Calculated properties

Calculations on Rh_In in bixbyite In2O3 (charge +1, spin 1/2, on the In site with 6 O at a mean 2.18 Å, about Ci symmetry, nucleus: O with 1 Rh at 1.99 Å and 3 In at 2.22 to 2.29 Å, 1.99 Å from the atom with the most spin, mean of 2 alike) with DD-PBE0 on HSE06 geometries yield a ¹⁷O isotropic hyperfine coupling constant of -4.93 MHz, an anisotropic ¹⁷O hyperfine coupling constant b (A∥ = a + 2b) of -11.5 MHz, a ¹⁷O quadrupolar coupling constant C_Q of -4.29 MHz and an integrated spin magnetization in the atom's Voronoi volume of 0.062 electrons.
Calculations on the ligand transfer F* + AlCl(CH3)2 → CH3* + AlFCl(CH3), which hands CH3 to a top Sc atom (originally bonded to 5 F; already with 2 CH3 in place of as many F) on ScF3(100) at its fivefold site (1.62 nm² cell) with rev-vdW-DF2//r2SCAN+rVV10 (remark: not checked against measurements; a ligand lies under the surface in that form) yield a ΔE (separated reactants → separated products, most stable surface structure found) of 0.84 eV.
With HSE06, we obtain for the S_O–Zn_Ga pair in monoclinic Ga2O3 (charge 0, spin 1/2, on the Ga site with 4 O at a mean 1.84 Å and the O site with 3 Ga at a mean 1.91 Å, about Cs symmetry, nucleus: O with 3 Ga at 1.84 to 1.94 Å, 3.08 Å from the atom with the most spin, mean of 2 alike) (remark: this charge is never the stable one) a smallest-magnitude principal value of the ¹⁷O hyperfine tensor of -2.47 MHz, a ¹⁷O principal hyperfine coupling constant (middle by magnitude) of -2.56 MHz, a ¹⁷O HFC principal value A_ii (greatest in magnitude) of -12.5 MHz and a core correction A_1c to the ¹⁷O Fermi-contact hyperfine coupling of 2.50 MHz.
Calculations on scandium-doped HfO2, antipolar orthorhombic phase (Pbca), 6.25% of cation sites doped, 1.56% of oxygen sites vacant as compensation (-2% biaxial strain relative to the polar phase's (001) plane, lowest-energy orientation for this phase, one Hf30Sc2O63 SQS cell) with LDA (remark: not checked against measurements) yield an energy referenced to the polar Pca21 film of -47.3 meV per formula unit.
With DD-r2SCAN, we obtain for Co_C in C [#227] (μ_tot(q = +1) = 0 μB, μ_tot(q = 0) = 1 μB) (remark: such values missed their lab check) a reorganization energy in charge state +1, from the optimized geometry of charge state 0 of 0.27 eV, a S (q = +1, from the q = 0 geometry) of 5.6, an effective vibrational energy ħΩ of the charge +1 state along the +1/0 configuration coordinate of 49 meV, a reorganization energy in charge state 0, from the optimized geometry of charge state +1 of 0.26 eV, a S (q = 0, from the q = +1 geometry) of 5.2 and an effective vibrational energy ħΩ of the charge 0 state along the +1/0 configuration coordinate of 50 meV.
With harmonic transition-state theory on RPBE//rev-vdW-DF2, we obtain for the reaction Pt(MeCp)(CH3)3* → Pt(cyclo[C(CH2)CHCHCHCH])(CH3)3* + H* on Pt(111) (remark: an adsorbate's ring lies on the surface, and has nearly left its metal) a lg(k_rev/s⁻¹) at 300 °C, site-normalised, unit coverages of 5.1.
Calculations on a short-circuited TiN(111)/Hf0.5Zr0.5O2(001)/TiN(111) capacitor with a polar Pca2_1 film and Ti-terminated electrodes (8 cation planes thick, ordered alloy, rock-salt TiN strained to fit the film, abrupt single-domain model, polarization counted from cubic fluorite, with Ru in place of the metal of the electrode's first plane at its top interface, at the top electrode) with spin-polarized r2SCAN+rVV10 on geometries relaxed without spin (remark: the same calculation in r2SCAN+rVV10 missed its lab check; includes any change in the interface's bonding) yield a change in electron barrier height on polarisation reversal (pointing away from the electrode minus towards it) of -1.34 eV.
With r2SCAN+rVV10, we obtain for the reaction N-H* + Ti(OMe)4 → N-Ti(OMe)3* + MeOH (first ligand exchange) on β-Si3N4(0001) (NH2: 6.0/nm², NH: 6.0/nm²) (in-plane supercell area of 1.50 nm²) a TS bond length of the new H-O bond of 1.19 Å, a TS bond length of the new Ti-N bond of 2.06 Å, a TS bond length of the scissile N-H bond of 1.31 Å, a TS bond length of the scissile Ti-O bond of 2.21 Å and a lower bound on the imaginary barrier frequency ω‡ of 920 cm-1.
Calculations on Cl transfer from adsorbed SiHCl3 to the surface, leaving adsorbed SiHCl2, on Si-terminated C54-TiSi2(111) already bearing 4.4 CH3CH(CH3)O per square nanometer (in-plane cell area 1.36 nm²) with rev-vdW-DF2 (remark: not checked against measurements; the surface itself rearranges; the layer rearranges into a lower form than its reference; the layer rearranges into a higher form than its reference, and a lower one may exist; an adsorbed state may be short-lived; the layer has a lower arrangement that the search missed; the search may have missed a lower arrangement of the layer) yield a reaction energy at infinite separation of the adsorbed species of 0.81 eV.
Calculations on the recoil ejection of O from the surface of rearranged form of fluorinated wurtzite ZnO(10-10), with F (momentum imparted along the outward normal to O lying 1.75 Å below the uppermost atom and held to the surface by 4 O-Zn bonds, 1.34 nm² surface cell at 0 K) with r²SCAN yield a mean d_O-Zn to the surface prior to the kick of 1.99 Å, a pre-kick Bader charge of the kicked O of -1.25 e and a mean partial charge from Bader analysis on the zinc attached to it before momentum transfer of 1.35 e.
With rev-vdW-DF2, we obtain for a single Na adatom on θ-TaN(0001), with a full layer of NH in the places of the next N (remark: an idealized termination) a shortest distance to an H atom at the transition state of the lowest-barrier hop of 2.20 Å, an adatom z coordinate at the saddle point of the easiest hop, with the clean surface's topmost atom at z = 0 of 0.75 Å, a q_Bader at the saddle point of the easiest hop of 0.81 e and an adatom local spin magnetic moment, magnitude, by Hirshfeld analysis at the saddle of the minimum-barrier hop of 0.00 μB.
With r²SCAN, we obtain for N on C's site next to interstitial N in 4H-SiC [P63mc] (on the hexagonal site of C, net spin 1 μB at charge +1 and 0 μB at charge 0, in a metastable form at charge +1) (remark: one charge would lose its carrier to a band; the carrier changes its orbital on the way; from an extrapolated curve; such barriers missed their lab check, and real ones can be far lower) a classical hole trapping barrier from configuration-coordinate potential energy curves, defect charge 0 before capture of 0.11 eV and an E_b (Marcus), hole capture, q = 0 of 0.12 eV.
With r²SCAN, we obtain for an additional manganese atom in the amorphous Al2O3 matrix (q = +3, average of the lowest-energy sites of the cells) (remark: a learned potential made the glass) a Bader effective charge of Mn, positive for electron loss of 1.77 e and a total magnetization of 4 μB.
Calculations on Mo(C6H6)2 on the (321) surface of molybdenum precovered with 10.8 oxygen atoms per nm² (in-plane cell area 1.67 nm²) with RPBE//rev-vdW-DF2 (remark: the same calculation in rev-vdW-DF2 missed its lab check on clean surfaces; includes a transfer of charge that depends on the cell, and is probably overstated; an adsorbed state may be short-lived; it may split as it lands) yield a ΔE_ads (negative for stable adsorption) of -0.38 eV.
Calculations on the elementary step CH3OH* + Cl* ⟶ CH3O* + HCl* on Cl-precovered Rh(211) at 5.6 Cl per nm² (in-plane cell area 1.07 nm²) with r2SCAN+rVV10//rev-vdW-DF2 (remark: the same calculation in rev-vdW-DF2 missed its lab check on clean surfaces' barriers; the slab's lower magnetic state isn't used) yield an E_a relative to separately adsorbed reactants of 1.18 eV and an E_a,rev (from separately adsorbed products) of 0.16 eV.
Calculations on the Si_Hf–V_O pair in zircon-type HfSiO4 (charge +1, spin 1/2, about Cs symmetry, nucleus: O with 1 Si at 1.63 Å and 2 Hf at 2.09 to 2.31 Å, 3.27 Å from the atom with the most spin, mean of 2 alike) with PBEsol on HSE06 geometries (remark: this charge is never the stable one; the sign means little, as η is near 1) yield a ¹⁷O quadrupolar coupling constant C_Q of -2.64 MHz.
With RPBE, we obtain for Co replacing Al at the coincidence heterointerface of NiAl(110) and the Si-terminated (111) face of 3C-SiC (areal solute density 1/1.16 nm⁻², commensurate 10:14 surface cells, θ = 10.9°, ε(SiC) = 1.4%, -0.6%) (remark: not checked against measurements; an idealized interface, with no sites tried inside the SiC) an E_seg at the most stable segregation site, relative to a substitutional site in bulk NiAl (negative if bound) of -0.34 eV.
Calculations on an O atom (bonded to 3 In and 1 Zn; 3.87 Å from the defect) at an O vacancy holding one H (charge -1; as H on metal; the missing O was bonded to 3 In and 1 Zn; nearest metals In at 1.8 Å, In at 2.2 Å, Zn at 2.2 Å, In at 2.3 Å and Zn at 3.7 Å) in non-crystalline In–Ga–Zn oxide with [In]:[Ga]:[Zn] = 2:1:2 with r²SCAN (remark: not checked against measurements; a learned potential made the glass; it may ionize in a larger cell; metals trap two of the electrons, and in HSE06 such forms are almost never as stable as charge +1; without the cell's charged background, about 0.2 eV higher per unit of positive charge; with the core hole its sign may differ) yield an initial-state O 1s core-level shift (CLS) from the mean O binding energy in the defect-free film of -0.24 eV and a ΔE_B(O 1s, initial state) with respect to the same site in the defect-free cell of -0.33 eV.
With harmonic transition-state theory on RPBE//rev-vdW-DF2, we obtain for the reaction H2* → 2 H* on Al-terminated Al3Ti(110) precovered with 8.6 I per nm² (1.4 nm² cell) (remark: the surface itself rearranges; the layer rearranges into a lower form than its reference; the layer has a lower arrangement that the search missed; counts from the reactant's rearranged layer; the top may be too high, as its layer is in a higher form than the reactant's; the search may have missed a lower arrangement of the layer; may include a further rebuilding of the surface; a lower path may have been missed; DFT didn't follow the whole path) a log10 of the forward rate coefficient in s⁻¹ at 200 °C of -6.9, a log10 of the forward rate coefficient in s⁻¹ at 300 °C of -4.0 and a log10 of the forward rate coefficient in s⁻¹ at 400 °C of -2.0.
With r2SCAN with HSE06 band edges, we obtain for Mn on Hf's site in HfZrO4 [P-1] (an ordered alloy) (remark: less sure for a partly filled d or f shell; the host's gap may be too narrow; this method missed its lab check) a (0/−) CTL above the VBM of 2.37 eV, a (0/−) CTL below the CBM of 3.01 eV, a (−/2−) CTL above the VBM of 3.01 eV and a (−/2−) CTL below the CBM of 2.37 eV.
With harmonic transition-state theory on r2SCAN+rVV10//rev-vdW-DF2, we obtain for SiH2I2(a) → SiHI2(a) + H(a) on Si-terminated TaSi2(10-12) predosed to a coverage of 7.9 Br atoms/nm² (in-plane cell area 1.53 nm²) (remark: the same calculation in rev-vdW-DF2 missed its lab check on clean surfaces' barriers; the surface itself rearranges; the layer has a lower arrangement that the search missed; the layer rearranges into a higher form than its reference, and a lower one may exist; may include a further rebuilding of the surface; the barrier may be far too high, as the top wasn't joined to the reactant; no saddle, as the path falls straight to the products) a lg(k_rev/s⁻¹) at 300 °C, site-normalised, unit coverages of -2.7.
Calculations on the gas-phase dissociation GaCl2(NMe3) → GaCl(NMe3) + Cl with CCSD(T)//ωB97X-D3(BJ) (remark: not checked against measurements) yield a BDE at 0 K of 2.67 eV.
With DD-PBE0 on HSE06 geometries, we obtain for Mn on Ga's site next to Si on Ga's site in wurtzite GaN [P63mc] (charge 0, spin 5/2, about Cs symmetry, nucleus: N with 3 Ga at 1.90 to 1.91 Å and 1 Mn at 2.07 Å, 2.07 Å from the atom with the most spin, mean of 2 alike) a ¹⁴N Fermi contact hyperfine constant of 1.26 MHz, a nitrogen-14 anisotropic hyperfine parameter (A∥ − a)/2 of 0.36 MHz, a ¹⁴N nuclear quadrupole coupling constant of -1.51 MHz and an integrated spin magnetization in the atom's Voronoi volume of 0.071 electrons.
Calculations on an O atom (bonded to 4 In; 3.99 Å from the defect) at interstitial H (charge +1; as a hydroxyl; nearest metals In at 2.6 Å, In at 2.7 Å, In at 2.7 Å, In at 2.8 Å and In at 2.8 Å) in amorphous oxide of In and Zn in the atomic ratio 5:1 with r²SCAN (remark: such values missed their lab check; a learned potential made the glass) yield a ¹⁷O C_Q of 4.48 MHz and a η (EFG) of 0.21.